Calculated properties

At the PBE level, nitrogen on the carbon site (N_C) (next to 6 Ta) in Ta2TiC3 (C2/m) (-0.75% biaxial strain in the (11-20) plane (cubic {110}), 1 in 12 substituted) shows a substitution energy of -0.71 eV. At the vdW-DF-cx level, Cl substituting for S (site 3 of 3) in Hf2S3Se (P3m1) (1 in 12) (remark: doubtful: it includes the strain energy of another functional's geometry) shows a substitution energy of -0.02 eV. According to LDA, N substituting for Se in ZrSeTe (P-3m1) (1 in 8) (remark: doubtful: it includes the strain energy of another functional's geometry) has a substitution energy of -0.04 eV. According to r²SCAN, tin on the indium site (Sn_In) in InGa2AlO6 (R3) (1-in-4 replacement) (remark: doubtful: it includes the strain energy of another functional's geometry) has a substitution energy of 1.91 eV. According to AM05, substitutional silicon (Si_Ge) in hexagonal-diamond Ge (P63/mmc) (1-in-36 replacement) (remark: doubtful: it includes the strain energy of another functional's geometry) has a substitution energy of 0.08 eV. According to PBE, manganese on the iron site (Mn_Fe) in FeCoPd2 (Pmmm) (1-in-8 replacement) has a substitution energy of -0.20 eV. At the PBE+D3(BJ) level, As substituting for S in S (P3221) (1 in 27) (remark: doubtful: it includes the strain energy of another functional's geometry) shows a substitution energy of 0.85 eV. At the PBEsol level, antimony on the tellurium site (Sb_Te) (next to 3 Cd and 1 Mg) in ordered Mg0.5Cd0.5Te (P3m1) (1-in-18 replacement) shows a substitution energy of 1.79 eV. At the SevenNet-l3i5 (machine-learned potential) level, phosphorus on the sulfur site (P_S) in lautite (CuAsS) (1-in-8 replacement) shows a substitution energy of 0.45 eV. According to LDA, arsenic on the tellurium site (As_Te) in ordered HgS0.5Te0.5 (R3m) (1-in-7 replacement) (remark: doubtful: it includes the strain energy of another functional's geometry) has a substitution energy of 0.63 eV. At the PET-OMat-S+D3(BJ) (machine-learned potential) level, Ga substituting for Cd in CdCl2 (C2/m) (1 in 12) shows a substitution energy of 1.09 eV. At the PET-OMat-S (machine-learned potential) level, Bi substituting for Te (site 1 of 3) in a sheet of Sb4S3Te3 (1 in 6) shows a substitution energy of 1.24 eV. According to PET-OMat-S+D3(BJ) (machine-learned potential), tin on the silicon site (Sn_Si) in orthorhombic SiS2 (1-in-16 replacement) has a substitution energy of 1.43 eV. At the PBEsol level, antimony on the carbon site (Sb_C) in 2H-SiC (1-in-24 replacement) shows a substitution energy of 7.34 eV. According to LDA, cadmium on the scandium site (Cd_Sc) in TlScS2 (P63/mmc) (+1% biaxial strain in the (0001) plane, 1/8 doping) (remark: doubtful: it includes the strain energy of another functional's geometry) has a substitution energy of 4.80 eV. At the PBEsol level, Si substituting for As in wurtzite AlAs (P63mc) (1 in 24) shows a substitution energy of 2.11 eV. At the PBE+D3 level, Bi substituting for Te in Mg3Ag2Te4 (P-43m) (1 in 16) (remark: doubtful: it includes the strain energy of another functional's geometry) shows a substitution energy of 2.16 eV. At the PET-OMat-S (machine-learned potential) level, yttrium on the lanthanum site (Y_La) in La2Pd5Au5 (P-3m1) (1-in-6 replacement) shows a substitution energy of 0.34 eV. At the PBEsol level, lanthanum on the zirconium site (La_Zr) in ordered Hf0.5Zr0.5O2 (Pban) (1-in-4 replacement) shows a substitution energy of 2.84 eV. According to PBEsol, Cu substituting for Hf in HfO2 (Pca21) (1 in 8) (remark: doubtful) has a substitution energy of 11.49 eV. According to WC, Nb substituting for W in WO3 (P-421m) (1 in 8) (remark: doubtful: it includes the strain energy of another functional's geometry) has a substitution energy of 0.08 eV. At the PBEsol level, Rb substituting for K in KCuH3 (I4/mcm) (1 in 8) shows a substitution energy of 0.14 eV. According to LDA, molybdenum on the niobium site (Mo_Nb) (site 2 of 2) in LaYNb2O8 (C2) (1-in-4 replacement) has a substitution energy of 3.26 eV. According to PBEsol, aluminum on the nickel site (Al_Ni) (next to 3 As and 3 Se) in Ni4As3Se5 (R3) (1-in-8 replacement) has a substitution energy of 0.04 eV. According to LAK, In substituting for Pb in galena (PbS) (Fm-3m) (1 in 16) (remark: doubtful: it includes the strain energy of another functional's geometry) has a substitution energy of 0.72 eV. At the PET-OMat-S (machine-learned potential) level, tantalum on the niobium site (Ta_Nb) in A15 Nb3Pt (1-in-24 replacement) shows a substitution energy of -0.04 eV. According to r²SCAN, germanium on the silicon site (Ge_Si) in TaSi2 (P3212) (1-in-18 replacement) has a substitution energy of 0.49 eV. According to LDA, bismuth on the germanium site (Bi_Ge) in MnGeO3 ilmenite (1-in-8 replacement) (remark: doubtful: it includes the strain energy of another functional's geometry) has a substitution energy of 3.52 eV. According to PBE+D3(BJ), As substituting for Se (site 2 of 5) in Ta2W2Se5Te3 (P3m1) (1 in 15) has a substitution energy of 1.67 eV. At the PET-OMat-S+D3(BJ) (machine-learned potential) level, zinc on the gallium site (Zn_Ga) (site 1 of 2) in ordered In0.5Ga0.5Se (P3m1) (1-in-8 replacement) shows a substitution energy of 0.43 eV. According to RPBE, silicon on the aluminum site (Si_Al) (site 1 of 3) in InAlPAs (P3m1) (1-in-9 replacement) (remark: doubtful: it includes the strain energy of another functional's geometry) has a substitution energy of 1.62 eV. At the SevenNet-0+D3(BJ) (machine-learned potential) level, P substituting for S in 1T-HfS2 (P-3m1) (1 in 18) shows a substitution energy of 2.06 eV.